First-principles data

r²SCAN+rVV10 predicts that SiH3 adsorbed on the bare (110) facet of Mo (coverage 0.89 × 10¹⁴ cm⁻², molecular state) (remark: at best metastable, as a reacted form is lower in r2SCAN+rVV10) has a minimum Si-Mo distance between adsorbate Si and surface Mo of 2.52 Å, a minimum H-Mo distance between adsorbate H and surface Mo of 1.84 Å and a largest Si-H bond length change upon adsorption of 0.229 Å.